Computed values

Q: What does HSE06 + Boltzmann transport with a constant mean free path give for HgIn [R-3m, #166] (r2SCAN-relaxed structure) (remark: not checked against measurements)?
A: The transverse orbital magnetoresistance ratio averaged over three axes for field times mean free path of 100 T nm is 1.1 %, the transverse orbital magnetoresistance ratio averaged over three axes for field times mean free path of 1000 T nm is 28 %, the orbital Δρ_∥/ρ_0 averaged over three axes at Bℓ = 100 T·nm is 0.68 % and the orbital Δρ_∥/ρ_0 averaged over three axes at Bℓ = 1000 T·nm is 21 %.

Q: What does LAK + Boltzmann transport with a constant mean free path give for Sc3NiSi3 [C2/m, #12] (r2SCAN-optimized geometry with lattice parameters b < a < c) (remark: not checked against measurements)?
A: The transverse orbital magnetoresistance ratio averaged over three axes for field times mean free path of 100 T nm is 1.9 %, the transverse orbital magnetoresistance ratio averaged over three axes for field times mean free path of 1000 T nm is 46 %, the orbital Δρ_∥/ρ_0 averaged over three axes at Bℓ = 100 T·nm is 1.1 % and the orbital Δρ_∥/ρ_0 averaged over three axes at Bℓ = 1000 T·nm is 28 %.

Q: What does r2SCAN + spin-orbit coupling + Boltzmann transport with a constant mean free path give for WNi4 [I4/m] (r2SCAN structure) (remark: not checked against measurements)?
A: The transverse orbital magnetoresistance ratio averaged over three axes for field times mean free path of 100 T nm is 0.70 %, the transverse orbital magnetoresistance ratio averaged over three axes for field times mean free path of 1000 T nm is 24 %, the orbital Δρ_∥/ρ_0 averaged over three axes at Bℓ = 100 T·nm is 0.39 % and the orbital Δρ_∥/ρ_0 averaged over three axes at Bℓ = 1000 T·nm is 16 %.

Task: estimate the LAK + Boltzmann transport with a constant mean free path result for Ca3Ag2Al7 [R-3m, #166] (r2SCAN-relaxed structure) (remark: not checked against measurements).
Answer: transverse orbital magnetoresistance ratio averaged over three axes for field times mean free path of 100 T nm 2.9 %, transverse orbital magnetoresistance ratio averaged over three axes for field times mean free path of 1000 T nm 62 %, orbital Δρ_∥/ρ_0 averaged over three axes at Bℓ = 100 T·nm 1.2 % and orbital Δρ_∥/ρ_0 averaged over three axes at Bℓ = 1000 T·nm 20 %